Computed values

| Compound | Symmetry | Theory | Interband ε2 at 3 eV | Interband ε2 at 5 eV |
|---|---|---|---|---|
| uranium monoarsenide | R-3m, rhombohedral | r2SCAN | 9.3 | 9.2 |